r2SCAN with spin–orbit coupling + Boltzmann transport with a constant mean free path gives Ir₃Y₅ (P6₃/mcm, no. 193) (r2SCAN lattice parameters and atomic positions) (remark: not checked against measurements; the structure isn't fully relaxed) a three-axis average of the transverse orbital MR at a field-mean free path product of 100 T nm of 2.7 %, a three-axis average of the transverse orbital MR at a field-mean free path product of 1000 T nm of 75 %, a longitudinal Lorentz-force magnetoresistance Δρ/ρ_0 (three-axis mean, B × mean free path = 100 T nm) of 1.0 % and a longitudinal Lorentz-force magnetoresistance Δρ/ρ_0 (three-axis mean, B × mean free path = 1000 T nm) of 19 %.

r2SCAN with spin–orbit coupling + Boltzmann transport with a constant mean free path gives Pt₂Mo₃N (P4₁32, no. 213) (r2SCAN lattice parameters and atomic positions) (remark: not checked against measurements) a three-axis average of the transverse orbital MR at a field-mean free path product of 100 T nm of 4.3 %, a three-axis average of the transverse orbital MR at a field-mean free path product of 1000 T nm of 100 %, a longitudinal Lorentz-force magnetoresistance Δρ/ρ_0 (three-axis mean, B × mean free path = 100 T nm) of 1.6 % and a longitudinal Lorentz-force magnetoresistance Δρ/ρ_0 (three-axis mean, B × mean free path = 1000 T nm) of 17 %.

r2SCAN + Boltzmann transport with a constant mean free path gives SnCuLa (P6₃/mmc, no. 194) (r2SCAN lattice parameters and atomic positions) (remark: not checked against measurements) a three-axis average of the transverse orbital MR at a field-mean free path product of 100 T nm of 2.1 %, a three-axis average of the transverse orbital MR at a field-mean free path product of 1000 T nm of 91 %, a longitudinal Lorentz-force magnetoresistance Δρ/ρ_0 (three-axis mean, B × mean free path = 100 T nm) of 0.31 % and a longitudinal Lorentz-force magnetoresistance Δρ/ρ_0 (three-axis mean, B × mean free path = 1000 T nm) of 7.6 %.

r2SCAN with spin–orbit coupling + Boltzmann transport with a constant mean free path predicts that Au₃Sr₇ (P6₃mc, no. 186) (r2SCAN lattice parameters and atomic positions) (remark: not checked against measurements) has a three-axis average of the transverse orbital MR at a field-mean free path product of 100 T nm of 4.1 %, a three-axis average of the transverse orbital MR at a field-mean free path product of 1000 T nm of 78 %, a longitudinal Lorentz-force magnetoresistance Δρ/ρ_0 (three-axis mean, B × mean free path = 100 T nm) of 1.5 % and a longitudinal Lorentz-force magnetoresistance Δρ/ρ_0 (three-axis mean, B × mean free path = 1000 T nm) of 20 %.

PBEsol + Boltzmann transport with a constant mean free path predicts that RuZr₅Sb₃ (P6₃/mcm, no. 193) (r2SCAN lattice parameters and atomic positions) (remark: not checked against measurements) has a three-axis average of the transverse orbital MR at a field-mean free path product of 100 T nm of 6.1 %, a three-axis average of the transverse orbital MR at a field-mean free path product of 1000 T nm of 110 %, a longitudinal Lorentz-force magnetoresistance Δρ/ρ_0 (three-axis mean, B × mean free path = 100 T nm) of 3.6 % and a longitudinal Lorentz-force magnetoresistance Δρ/ρ_0 (three-axis mean, B × mean free path = 1000 T nm) of 40 %.

r2SCAN with spin–orbit coupling + Boltzmann transport with a constant mean free path gives Sn₆Ru₃Ba (Cmcm, no. 63) (r²SCAN geometry, c < a < b setting) (remark: not checked against measurements) a three-axis average of the transverse orbital MR at a field-mean free path product of 100 T nm of 2.5 %, a three-axis average of the transverse orbital MR at a field-mean free path product of 1000 T nm of 95 %, a longitudinal Lorentz-force magnetoresistance Δρ/ρ_0 (three-axis mean, B × mean free path = 100 T nm) of 0.86 % and a longitudinal Lorentz-force magnetoresistance Δρ/ρ_0 (three-axis mean, B × mean free path = 1000 T nm) of 16 %.

LAK + Boltzmann transport with a constant mean free path predicts that HfVP (Pnma) (r2SCAN structure, axes b < a < c) (remark: not checked against measurements) has a three-axis average of the transverse orbital MR at a field-mean free path product of 100 T nm of 3.6 %, a three-axis average of the transverse orbital MR at a field-mean free path product of 1000 T nm of 110 %, a longitudinal Lorentz-force magnetoresistance Δρ/ρ_0 (three-axis mean, B × mean free path = 100 T nm) of 1.4 % and a longitudinal Lorentz-force magnetoresistance Δρ/ρ_0 (three-axis mean, B × mean free path = 1000 T nm) of 28 %.

r2SCAN with spin–orbit coupling + Boltzmann transport with a constant mean free path predicts that Ir₅Sc₂SiB₂ (P4/mbm, no. 127) (r2SCAN lattice parameters and atomic positions) (remark: not checked against measurements) has a three-axis average of the transverse orbital MR at a field-mean free path product of 100 T nm of 3.3 %, a three-axis average of the transverse orbital MR at a field-mean free path product of 1000 T nm of 75 %, a longitudinal Lorentz-force magnetoresistance Δρ/ρ_0 (three-axis mean, B × mean free path = 100 T nm) of 1.1 % and a longitudinal Lorentz-force magnetoresistance Δρ/ρ_0 (three-axis mean, B × mean free path = 1000 T nm) of 16 %.

r2SCAN with spin–orbit coupling + Boltzmann transport with a constant mean free path predicts that Pd₂CaP₂ (I4/mmm, no. 139) (r2SCAN lattice parameters and atomic positions) (remark: not checked against measurements) has a three-axis average of the transverse orbital MR at a field-mean free path product of 100 T nm of 0.25 %, a three-axis average of the transverse orbital MR at a field-mean free path product of 1000 T nm of 13 %, a longitudinal Lorentz-force magnetoresistance Δρ/ρ_0 (three-axis mean, B × mean free path = 100 T nm) of 0.20 % and a longitudinal Lorentz-force magnetoresistance Δρ/ρ_0 (three-axis mean, B × mean free path = 1000 T nm) of 12 %.

LAK + Boltzmann transport with a constant mean free path predicts that NiHf₅Sb₃ (P6₃/mcm, no. 193) (r2SCAN lattice parameters and atomic positions) (remark: not checked against measurements) has a three-axis average of the transverse orbital MR at a field-mean free path product of 100 T nm of 3.9 %, a three-axis average of the transverse orbital MR at a field-mean free path product of 1000 T nm of 100 %, a longitudinal Lorentz-force magnetoresistance Δρ/ρ_0 (three-axis mean, B × mean free path = 100 T nm) of 1.7 % and a longitudinal Lorentz-force magnetoresistance Δρ/ρ_0 (three-axis mean, B × mean free path = 1000 T nm) of 24 %.

PBEsol + Boltzmann transport with a constant mean free path predicts that SrCu2Ga (R-3m) (r2SCAN structure) (remark: not checked against measurements) has a three-axis average of the transverse orbital MR at a field-mean free path product of 100 T nm of 1.4 %, a three-axis average of the transverse orbital MR at a field-mean free path product of 1000 T nm of 30 %, a longitudinal Lorentz-force magnetoresistance Δρ/ρ_0 (three-axis mean, B × mean free path = 100 T nm) of 0.79 % and a longitudinal Lorentz-force magnetoresistance Δρ/ρ_0 (three-axis mean, B × mean free path = 1000 T nm) of 13 %.

PBEsol + Boltzmann transport with a constant mean free path gives Ni₂Ta (I4/mmm, no. 139) (r2SCAN lattice parameters and atomic positions) (remark: not checked against measurements; the lattice has imaginary phonons at 295 K in one or more functionals) a three-axis average of the transverse orbital MR at a field-mean free path product of 100 T nm of 0.28 %, a three-axis average of the transverse orbital MR at a field-mean free path product of 1000 T nm of 17 %, a longitudinal Lorentz-force magnetoresistance Δρ/ρ_0 (three-axis mean, B × mean free path = 100 T nm) of 0.15 % and a longitudinal Lorentz-force magnetoresistance Δρ/ρ_0 (three-axis mean, B × mean free path = 1000 T nm) of 8.7 %.

PBEsol + Boltzmann transport with a constant mean free path gives OsSi₂ (C2/m, no. 12) (r2SCAN-optimized geometry with lattice parameters b < c < a) (remark: not checked against measurements; it has a gap, or nearly one, in some functional, so may be no metal) a three-axis average of the transverse orbital MR at a field-mean free path product of 100 T nm of 1.0 %, a three-axis average of the transverse orbital MR at a field-mean free path product of 1000 T nm of 61 %, a longitudinal Lorentz-force magnetoresistance Δρ/ρ_0 (three-axis mean, B × mean free path = 100 T nm) of 0.39 % and a longitudinal Lorentz-force magnetoresistance Δρ/ρ_0 (three-axis mean, B × mean free path = 1000 T nm) of 10 %.

LAK + Boltzmann transport with a constant mean free path gives KAu4In2 (I4/mcm) (r2SCAN structure) (remark: not checked against measurements) a three-axis average of the transverse orbital MR at a field-mean free path product of 100 T nm of 8.1 %, a three-axis average of the transverse orbital MR at a field-mean free path product of 1000 T nm of 130 %, a longitudinal Lorentz-force magnetoresistance Δρ/ρ_0 (three-axis mean, B × mean free path = 100 T nm) of 5.0 % and a longitudinal Lorentz-force magnetoresistance Δρ/ρ_0 (three-axis mean, B × mean free path = 1000 T nm) of 53 %.

HSE06 + Boltzmann transport with a constant mean free path gives ScSn2 (I41/amd) (r2SCAN structure) (remark: not checked against measurements) a three-axis average of the transverse orbital MR at a field-mean free path product of 100 T nm of 4.3 %, a three-axis average of the transverse orbital MR at a field-mean free path product of 1000 T nm of 93 %, a longitudinal Lorentz-force magnetoresistance Δρ/ρ_0 (three-axis mean, B × mean free path = 100 T nm) of 1.8 % and a longitudinal Lorentz-force magnetoresistance Δρ/ρ_0 (three-axis mean, B × mean free path = 1000 T nm) of 25 %.

PBEsol + Boltzmann transport with a constant mean free path predicts that HfOsP (P-62m) (r2SCAN structure) (remark: not checked against measurements) has a three-axis average of the transverse orbital MR at a field-mean free path product of 100 T nm of 2.5 %, a three-axis average of the transverse orbital MR at a field-mean free path product of 1000 T nm of 61 %, a longitudinal Lorentz-force magnetoresistance Δρ/ρ_0 (three-axis mean, B × mean free path = 100 T nm) of 1.3 % and a longitudinal Lorentz-force magnetoresistance Δρ/ρ_0 (three-axis mean, B × mean free path = 1000 T nm) of 28 %.